Calculated properties

1. tetragonal Ni2AgGa in I4/mmm, No. 139: hybrid DFT (HSE06) heat of formation -0.1 eV atom⁻¹
2. rhombohedral Zn6HgS6Se in R3m, No. 160: r2SCAN+rVV10 calculated lowest direct bandgap 1.311 eV
3. trigonal MoSiGe in P3212, No. 153: DFT (LDA) heat of formation -0.4 eV atom⁻¹
4. orthorhombic Al2ZrO5 in Cmcm, No. 63: HLE16 m_h* (harmonic average over directions) 1.445 m_0